Simulation summary

| crystal | case | theory | remark | result |
|---|---|---|---|---|
| gas-phase reaction Hf(NH₂)I₃ + NH₃ → Hf(NH₂)₂I₂ + HI | - | PBE0-D3(BJ)//ωB97X-D3(BJ) | the same calculation in ωB97M-V missed its lab check on activation energies; the saddle lies below the separated products | enthalpy barrier at 298 K with respect to the free reactants on the singlet potential energy surface 57.8 kJ mol⁻¹ |
| elementary step O₃* → O₂* + O* on O-covered Ir(211) with 9.1 preadsorbed O atoms per nm² | 1.09 nm² cell | RPBE//rev-vdW-DF2 | the layer has a lower arrangement that the search missed; the layer rearranges into a higher form than its reference, and a lower one may exist; the search may have missed a lower arrangement of the layer; any barrier to entering the layer is left out; no saddle, as the path falls straight to the products | maximum energy along the proposed reaction path, relative to the gas-phase reactant 0.14 eV |
| a rearranged form of bare C54-TiSi2(001), after adsorbing 23.0 F per nm² | 1.57 nm² cell | r²SCAN+rVV10 | a rebuilt layer, which a real surface needn't reach; r2SCAN+rVV10's magnetism here may be an artefact | number of broken back bonds per cell 51 |
| regular O atom near the interface of Al2O3 on cation-terminated In0.5Ga0.5As(001) | 0.6 Å into the amorphous Al2O3 from interface 1, the upper cation-terminated (001) face of In0.5Ga0.5As against Al2O3, total charge +1, reaction: H in a bond of the channel → H on the interface's O | r²SCAN + transition-state theory with a kT/h prefactor | one path at one site in one model; the bonds that change differ from those named; not checked against measurements | log10(k_reverse [s⁻¹]) at 125 °C, incl. ZPE 3.3; log10(k_reverse [s⁻¹]) at 400 °C, incl. ZPE 7.4 |
| the aqueous cleavage of the Si-O bond of Si(CH3)2-O in the ring Si(CH3)2O(SiH2O) (a cluster model of a low-k organosilicate) by HF with H3O⁺ | 3 further explicit waters, etchant at 1 mol/L, its parts already together, associative path | ωB97M-V/C-PCM//B3LYP-D4 | this method missed its lab check; the change with temperature is unreliable | log10 of the reaction rate per bond in 1/s from the Eyring equation at 80 °C with the preassociated etchant complex at 1 M 3.0 |
| elementary step Rh(CH₂CHCH₂)(CO)₂* → Rh(CO)₂* + CH₂CHCH₂* over Rh(111) in the presence of 7.9 preadsorbed CO species per nm² | 1.01 nm² cell | RPBE//rev-vdW-DF2 | the barrier may be too high, as the path starts above the reactants' lowest state; the layer rearranges into a higher form than its reference, and a lower one may exist; a lower path may have been missed | energy of the activated complex relative to the reactant in the gas phase 1.86 eV |
| the reaction Sc(MeCp)3* → Sc(MeCp)2* + (MeCp)* on Al/Sc-terminated Al3Sc(111) precovered with 3.4 C2H5 per nm² | 2.03 nm² cell | r²SCAN+rVV10//rev-vdW-DF2 | the same calculation in rev-vdW-DF2 missed its lab check on clean surfaces' barriers; the barrier may be too high, as the path starts above the reactants' lowest state; only an estimate, as no saddle converged; the clean surface's value is doubtful | ΔΔE_TS (covered − clean, each vs. gas phase) 1.44 eV |
| free-standing (001) slab of tetragonal (P42/nmc) HfO₂ with 6 cation layers | indexed on a 3.6 × 3.6 × 5.2 Å cell, with 1 × (O replaced by NH) on each face per 25 Å² cell | one-shot HSE06 on r²SCAN+rVV10 orbitals and geometries | not checked against measurements; the bare film is only metastable; it may have no barrier to the lower form; only metastable | E_sub per O replaced by NH (referenced to the clean slab, NH₃ consumed, H₂O formed, negative if favored) 0.961 eV |
| cubic indium oxide | interstitial N atom, charge +3 | HSE | rough, as an atom is too loosely held to be harmonic | on-site spring constant k_min of nitrogen in the most compliant direction 9.0 eV/Å²; on-site force constant of N along the intermediate principal axis 57.7 eV/Å²; on-site force constant of N along the stiffest direction 60.7 eV/Å² |
| CH₂C(CH)NH adsorbed on θ-CuAl₂(101) (Al/Cu-terminated) | - | rev-vdW-DF2 | a pose that displaces a surface atom is lower | total net Bader charge summed over the adsorbate atoms -1.84 e; work function shift on adsorption at 1 adsorbate per 1.41 nm² -0.21 eV; highest harmonic wavenumber of the adsorbate 3395 cm^-1 |
| Cl/Ge(001)-(2×1), Cl-covered everywhere but the reaction site | reaction AsH2C(CH3)3(g) → AsHC(CH3)3* + H* (dissociative adsorption) at the two atoms of one dimer (bare Ge and bare Ge), 2.56 nm² cell | r²SCAN+rVV10 | - | new As-Ge bond length in the product 2.45 Å; new H-Ge bond length in the product 1.53 Å |
| F⁻ attack on a SiH₂(OH)-SnH₃ cluster representing SiGeSn with Si–Sn bond rupture in aqueous medium | 3 further explicit waters, etchant at 1 mol/L, associative path | ωB97M-V/SMD//B3LYP-D4 | this method missed its lab check; no saddle was found, so a constrained structure stands in for it | Gibbs energy of activation Δ‡G for TS1 measured from the isolated reactants (formation of the Si-F bond, 25 °C) 35.0 kJ mol⁻¹ |